Computed values

[r2SCAN molecular dynamics] initially bare Mo(110), then modified (added Br: 3.6 per nm²), recoil ejection of Br from the surface, kick along the outward normal to the Br atom, which has 3 Br-Mo bonds to the surface and is outermost, 0.84 nm² cell at 0 K (remark: this method missed its lab check on differences between elements' cohesive energies; the fragment may still share charge with the slab where its flight was stopped): minimum recoil kinetic energy needed to escape the surface = 4.29 eV, threshold recoil energy as a multiple of the removal energy without relaxation = 1.03
[r2SCAN molecular dynamics] AlN(0001) with three F for every four top Al atoms, recoil ejection of Al from the surface, Al kicked along the outward surface normal, bonded by 3 Al-N and 2 Al-F bonds, 1.69 Å beneath the topmost atom, 1.00 nm² supercell, T = 0 K (remark: not checked against measurements; it passes close to another atom): minimum recoil kinetic energy needed to escape the surface = 17.5 eV, threshold recoil energy as a multiple of the removal energy without relaxation = 1.30
[r2SCAN molecular dynamics] bare monoclinic HfO2(-111), recoil ejection of O from the surface, kick along the outward normal to the O atom, which has 4 O-Hf bonds to the surface and lies 1.94 Å below the highest atom, 1.31 nm² cell at 0 K (remark: not checked against measurements): minimum recoil kinetic energy needed to escape the surface = 13.2 eV, threshold recoil energy as a multiple of the removal energy without relaxation = 1.38
[r2SCAN molecular dynamics] clean Al(100) surface, recoil ejection of Al from the surface, kick along the outward normal to Al, 12 Al-Al bonds to the surface, 2.03 Å below the highest atom, 1.27 nm² cell at 0 K (remark: this method missed its lab check on differences between elements' cohesive energies; not converged with the k-mesh; it probably has to squeeze past another atom): minimum recoil kinetic energy needed to escape the surface = 11.8 eV, threshold recoil energy as a multiple of the removal energy without relaxation = 2.42
[r2SCAN molecular dynamics] fluorinated anatase TiO2(001), with 4.7 terminal F per nm², recoil ejection of O from the surface, O atom 0.91 Å below the topmost atom, with 2 O-Ti bonds to the surface, recoil along the outward surface normal, 1.28 nm² cell, 0 K (remark: not checked against measurements): minimum recoil kinetic energy needed to escape the surface = 10.2 eV, threshold recoil energy as a multiple of the removal energy without relaxation = 1.16
[r2SCAN molecular dynamics] clean MgO(100) after replacing O with 2 F at 0.7 nm⁻², recoil ejection of F from the surface, T = 0 K, cell area A = 1.41 nm², outward recoil ⊥ surface, outermost F bound to 2 substrate Mg atoms (remark: not checked against measurements; it probably comes clear as an ion, and the cost of making it neutral is counted): minimum recoil kinetic energy needed to escape the surface = 7.11 eV, threshold recoil energy as a multiple of the removal energy without relaxation = 1.03
[r2SCAN molecular dynamics] fluorinated bixbyite In2O3(111), with 10.1 F per nm², recoil ejection of F from the surface, F atom 0.39 Å below the topmost atom, with 2 F-In bonds to the surface, recoil along the outward surface normal, 1.78 nm² cell, 0 K (remark: not checked against measurements): minimum recoil kinetic energy needed to escape the surface = 5.26 eV, threshold recoil energy as a multiple of the removal energy without relaxation = 0.99
[r2SCAN molecular dynamics] initially clean Cu(111) with 18.2 H atoms added per nm², recoil ejection of Cu from the surface, surface-normal outward recoil, Cu with 9 Cu-Cu / 3 Cu-H bonds to the surface, 0.85 Å below the topmost atom, lateral cell 0.66 nm², 0 K (remark: this method missed its lab check on differences between elements' cohesive energies; it probably has to squeeze past another atom): minimum recoil kinetic energy needed to escape the surface = 5.60 eV, threshold recoil energy as a multiple of the removal energy without relaxation = 1.05
[r2SCAN molecular dynamics] bare RuAl(110), recoil ejection of Ru from the surface, kick along the outward normal to the Ru atom, which has 4 Ru-Ru and 6 Ru-Al bonds to the surface and is outermost, 1.00 nm² cell at 0 K (remark: not checked against measurements): minimum recoil kinetic energy needed to escape the surface = 7.75 eV, threshold recoil energy as a multiple of the removal energy without relaxation = 1.07
[r2SCAN molecular dynamics] initially bare Ge(100), with buckled dimers (p(2×2)), then modified (added O: 1.6 per nm²), recoil ejection of GeO from the surface, kick along the outward normal to the group GeO as a whole with ligands that it shared with its neighbours, which has 3 Ge-Ge, 1 Ge-O and 1 O-Ge bonds to the surface and whose Ge lies 0.82 Å below the highest atom, 1.28 nm² cell at 0 K (remark: this method missed its lab check on differences between elements' cohesive energies; may be off, as the trajectory didn't conserve energy well; the threshold for a recoil of one of its atoms alone could be quite different): minimum recoil kinetic energy needed to escape the surface = 6.50 eV, threshold recoil energy as a multiple of the removal energy without relaxation = 1.21
[r2SCAN molecular dynamics] reconstructed OH-terminated amorphous Al₂O₃ after substitution of OH by Br at an areal density of 0.9 nm⁻², recoil ejection of Br from the surface, T = 0 K, cell area A = 1.11 nm², outward recoil ⊥ surface, Br bound to 1 surface Al, height −0.55 Å relative to the topmost atom (remark: not checked against measurements; the fragment may still share charge with the slab where its flight was stopped; a learned potential made the glass): minimum recoil kinetic energy needed to escape the surface = 6.96 eV, threshold recoil energy as a multiple of the removal energy without relaxation = 1.38
[r2SCAN molecular dynamics] GaN(0001), with three F for every four top Ga atoms, recoil ejection of F from the surface, kick along the outward normal to the F atom, which has 2 F-Ga bonds to the surface and lies 0.50 Å below the highest atom, 1.05 nm² cell at 0 K (remark: not checked against measurements; the fragment may still share charge with the slab where its flight was stopped): minimum recoil kinetic energy needed to escape the surface = 6.16 eV, threshold recoil energy as a multiple of the removal energy without relaxation = 1.04
[r2SCAN molecular dynamics] bare SnO₂(110) (rutile), recoil ejection of O from the surface, kick 50° from the outward normal at a random open azimuth to the outermost O, which has 2 O-Sn bonds to the surface, 1.29 nm² cell at 0 K (remark: not checked against measurements; not converged with the k-mesh; a weaker kick sends it skimming sideways, and might free it in the end): minimum recoil kinetic energy needed to escape the surface = 7.18 eV, threshold recoil energy as a multiple of the removal energy without relaxation = 1.30